Within PBEsol, the (110) surface of La2O (P4/mmm) (5.1 Å film) is found to have a WF of 2.33 eV.
trigonal LaGa₂Ge₂ (112̄0) (P3̄m1) (4.4 Å thin film) was studied in LDA (remark: doubtful), where its WF equals 3.95 eV.
Within mBEEF, orthorhombic SrCa₂Ir (001) (Cmcm) (9.2 Å thin film) is found to have a WF of 2.89 eV.
Within r2SCAN+rVV10, trigonal CoPdSb₂ (101̄0) (P3̄m1) (10.3 Å thin film) is found to have a WF of 4.75 eV.
Within PBEsol, the (010) surface of La2FeCoCGe2 (Cm) (4.0 Å film) is found to have a WF of 3.45 eV.
Within SOGGA, tetragonal Zr₈Bi (001) (I4/mmm) (4.2 Å thin film) is found to have a WF of 3.56 eV.
Within r2SCAN+SOC, tetragonal ZrVAg (110) (P4/nmm) (8.6 Å thin film) is found to have a WF of 3.97 eV.
Within r2SCAN, hexagonal YPtNi (101̄0) (P6̄2m) (5.9 Å thin film) is found to have a WF of 3.43 eV.
Within r2SCAN, rhombohedral TiNb₃C₃ (112̄0) (R3m) (6.2 Å thin film) is found to have a WF of 3.51 eV.
Ga-III (101) (I4/mmm) (9.5 Å thin film) was studied in PBEsol+D3, where its WF equals 4.12 eV. In the lab, Ga (Cmce) shows a work function of 4.2 eV (metallic).
Within r2SCAN+D3(BJ), the (101) surface of Ca5PdAg4 (P4/mmm) (3.5 Å film) is found to have a WF of 3.11 eV.
Within HSE06, a (110) surface slab of TiV₂ (~9 Å thick, outermost Ti replaced by Sc) is found to have a WF of 3.98 eV.
Within LDA, the (110) surface of YAgCuIn (F-43m) (9.5 Å film) is found to have a WF of 4.01 eV.
monoclinic Pt₅Al (100) (C2/m) (11.5 Å thin film) was studied in BEEF-vdW, where its WF equals 5.54 eV.
Within HSE06, the (110) surface of Sc5ZrIn4 (P4/mmm) (9.3 Å film) is found to have a WF of 3.70 eV.
orthorhombic SrPt₂In₃ (110) (Cmcm) (6.7 Å thin film) was studied in HSE06, where its WF equals 2.33 eV.
Within HSE06, orthorhombic NiYb (010) (Pnma) (11.7 Å thin film) (remark: doubtful) is found to have a WF of 3.15 eV.
rhombohedral Fe₄Co₃ (0001) (R3̄m) (5.7 Å thin film) was studied in r2SCAN+rVV10 (remark: doubtful), where its WF equals 4.19 eV.
orthorhombic BaPtNiAl₅ (100) (Imm2) (4.1 Å thin film) was studied in WC, where its WF equals 2.73 eV.
tetragonal Ti₅Co₄Al (101) (P4/mmm) (5.7 Å thin film) was studied in r2SCAN (remark: doubtful), where its WF equals 4.00 eV.
monoclinic Sc₃Hf₂ZrN₆ (010) (C2/m) (4.8 Å thin film) was studied in TM, where its WF equals 3.11 eV.
monoclinic NbWGe₂Si₂ (100) (C2/m) (12.2 Å thin film) was studied in PBEsol, where its WF equals 4.28 eV.
Within PBEsol, hexagonal Ti₄SnC₂Se (112̄0) (P6̄m2) (6.4 Å thin film) is found to have a WF of 3.78 eV.
Within HSE06, the (010) surface of Pt5In (Cmmm) (11.9 Å film) is found to have a WF of 5.55 eV.
tetragonal Mg₂Rh₂Al (100) (P4/mbm) (6.3 Å thin film) was studied in PBEsol, where its WF equals 3.87 eV.
orthorhombic Ag₄Cu (100) (Cmcm) (5.9 Å thin film) was studied in HSE06, where its WF equals 4.13 eV.
An In_Si⁰ center in a sheet of InSiTe₃ (30-site supercell) was studied in PBEsol, where its WF equals 5.18 eV.
cubic ZrPtZn₂ (110) (F4̄3m) (4.5 Å thin film) was studied in LDA, where its WF equals 3.96 eV.
tetragonal VPd₂Ag (110) (P4/mmm) (9.8 Å thin film) was studied in HSE06, where its WF equals 4.40 eV.
Within MVS, the (001) surface of Zr2AuC (Cmcm) (9.3 Å film) is found to have a WF of 3.70 eV.
Within optB86b-vdW, a (110) surface slab of Ti₃TaNb (approximately 10 Å thick, indexed in the ordered unit cell, with Hf on the outermost Nb sites) is found to have a WF of 3.68 eV.
rhombohedral Mg₄YCu₂ (101̄1) (R3̄m) (4.1 Å thin film) was studied in r2SCAN+SOC, where its WF equals 3.48 eV.